First-principles data

SnGe₅ in P6₃mc, As-for-Ge substitution (site 4 of 5), site fraction 1/40
functional: r²SCAN
a: 4.124 Å
unit cell dimension c: 20.33 Å
mean dopant-site bond length (CN = 4): 2.554 Å
relative variation of the volume per atom: 0.318 %

TiVWCo₉ in R3m
functional: PBEsol
a: 4.982 Å
unit cell dimension c: 18.14 Å
crystal density: 10.39 g/cm3
nearest-neighbor distance averaged over all atoms: 2.429 Å
mean nearest-neighbour (NN) distance of cobalt for a coordination number of 12: 2.481 Å

PdNi₂B in Cmcm
functional: r²SCAN
a: 2.981 Å
lattice parameter b: 8.299 Å
unit cell dimension c: 6.636 Å

Zr4CN3 in P4/mmm, S substituting for C, 1 in 4
functional: r²SCAN
a: 3.291 Å
unit cell dimension c: 9.320 Å
mean dopant-site bond length (CN = 6): 2.477 Å
relative variation of the volume per atom: 2.488 %

Zr₃Se₂Te₄ in P-3m1, Sn-for-Zr substitution (next to 6 Te), site fraction 1/12
functional: r2SCAN+D3(BJ)
a: 3.930 Å
unit cell dimension c: 19.75 Å
mean dopant-site bond length (CN = 6): 2.942 Å
relative variation of the volume per atom: 1.330 %

Ta₂Se in P4/nmm, Au-for-Ta substitution (14-fold site), site fraction 1/16
functional: r2SCAN+D3(BJ)
a: 3.349 Å
unit cell dimension c: 10.03 Å
mean dopant-site bond length (CN = 14): 3.038 Å
relative variation of the volume per atom: 0.351 %

Sr₃In₄Ge₂ in C2/m
functional: r²SCAN
a: 12.21 Å
lattice parameter b: 4.650 Å
unit cell dimension c: 9.448 Å
crystal density: 5.606 g/cm3
nearest-neighbor distance averaged over all atoms: 2.943 Å
lattice parameter β (conventional cell): 106.7 deg

Sr₂Au₃Al₄Sb in P-4m2
functional: PBEsol
a: 4.488 Å
unit cell dimension c: 10.77 Å

HfTi₅Ga₆ in Immm
functional: r²SCAN
a: 3.995 Å
lattice parameter b: 7.953 Å
unit cell dimension c: 12.01 Å

UAu₂Al₂ in Cmme, Lu-for-U substitution, site fraction 1/6
functional: PBEsol
remark: not the ground state
a: 5.978 Å
lattice parameter b: 6.072 Å
unit cell dimension c: 10.49 Å
mean dopant-site bond length (CN = 16): 3.314 Å
relative variation of the volume per atom: -0.224 %

CaYPd₆ in P4/mmm, Zr-for-Ca substitution, site fraction 1/4
functional: r²SCAN
a: 4.088 Å
unit cell dimension c: 8.139 Å
mean dopant-site bond length (CN = 12): 2.829 Å
relative variation of the volume per atom: -0.961 %

Be₈PO₇ in Cm, near configuration
functional: r²SCAN
a: 9.247 Å
lattice parameter b: 10.81 Å
unit cell dimension c: 6.750 Å
minimum distance between the two phosphorus atoms: 2.130 Å